lead(II) oxide (PbO) in Pbcm | HSE | magnetic moment 0.00 μB/atom
LiGeO2F in Pnma | r2SCAN+rVV10 | magnetic moment 0.00 μB/atom
VO(OH) in I4/m | GGA-PBEsol | bulk modulus B 94 GPa
Ge2Nb9S6 in P-62m | r²SCAN | bulk modulus B 121 GPa
K7CuSi8 in Pa-3 | r²SCAN | formation energy from the elements -0.12 eV atom⁻¹
boron monosulfide (BS) in P-62c | r2SCAN+D4 | interlayer sliding barrier 0.04 meV/Å² | barrier height for layer gliding (at the higher-barrier gap where there are two) 0.04 meV/Å²
OsPt2Sb2As2Te2 in Pca21 | r2SCAN+rVV10 | magnetic moment 0.00 μB/atom
NaTiS4 in C2/c | a fit to the RPA's screening (on r2SCAN's bands) | range-separation parameter μ 1.19 Å⁻¹
Cu2AuBe2 in I4/mmm | r²SCAN (remark: with spin-orbit coupling) | energy relative to the most stable decomposition products 42 meV atom⁻¹
TiTa3S6 in P6_3/mcm | r2SCAN+rVV10 | volume per atom 17.8 Å3/atom
ordered Na1.5Li0.5Mo3Se4 in R-3, (10-11) face | r²SCAN (remark: perhaps lowered by a distortion) | γ_surf 0.34 J/m^2
CrNb4V2SiO20 in Pm | r2SCAN+rVV10 | magnetic moment 0.00 μB/atom
NbCu4In5 in P4/mmm | r²SCAN | bulk modulus B 94 GPa
Sc2NiGe6 in Cmmm, (041) face, nonmagnetic calculation | r²SCAN | γ_surf 1.06 J/m^2
Ba3Mg2Cu2P4 in P-3m1 | the study of doping limits (r2SCAN, against HSE06's band edges) | E_pin(p-type) − E_VBM -0.60 eV | n-type doping limit below the CBM 0.18 eV
RbTi5O8 in Cm | r²SCAN | volume per atom 12.6 Å3/atom
Ca2Ag5Bi5Ge5(OH)Se16F in P2_1/m | r2SCAN+rVV10 | ρ_calc 6.81 g cm⁻³ | cohesive energy 3.49 eV atom⁻¹
CoCuAl2 in Fm-3m | r²SCAN | magnetic moment 0.00 μB/atom
Ba2Sr2ZrW3O6N6 in R-3m | HSE | calculated minimum direct energy gap 0.21 eV | calculated electronic band gap E_g with SOC included 0.05 eV
Hf8Zr8C12F9 in P-3m1 | GGA-PBEsol | bulk modulus B 135 GPa
La3O2(O2)3 in Cm | r²SCAN (remark: the magnetic order is undecided) | highest magnetic moment on any atom 0.32 μ_B | magnetic polarization J 0.07 T | E(lowest non-FM order) − E(FM) 0.0 meV per magnetic atom
ordered GeTe0.5S1.5 in I-4 | r²SCAN | magnetic moment 0.00 μB/atom
PrBi8Fe7(BO3)16 in R3 | r2SCAN+U | formation energy from the elements -2.19 eV atom⁻¹
Ba2SbF in R-3m, (02-21) surface | r2SCAN+rVV10 (remark: perhaps lowered by a distortion) | γ_surf 0.22 J/m^2
Na2AuTaO4 in C2/c | HSE | volume per atom 13.4 Å3/atom
BiFe(BO3)2 in R-3 | HSE | calculated band-gap energy 3.18 eV
Na2Ba4O5 in P-1 | r2SCAN+rVV10 | volume per atom 19.2 Å3/atom
Ge3W2MoO12 in C2/m | r2SCAN+rVV10 | bulk modulus B 277 GPa
Mg5SeS4 in R-3m | r2SCAN+rVV10 | volume per atom 18.1 Å3/atom
Ca2La2CuSb4S12 in P1, (101) surface | r²SCAN | γ_surf 0.28 J/m^2
CsHf8Zr4N16 in R-3m | GGA-PBEsol | average surface energy of the equilibrium crystal shape 0.41 J/m^2 | Wulff area fraction of the main facet family 80 % | flatness of the crystal's equilibrium form 8.2 | elongation of the Wulff shape 1 | particle sphericity from the Wulff construction 0.48
Sr4La2Co2TiO11 in Immm | r²SCAN | volume per atom 13.9 Å3/atom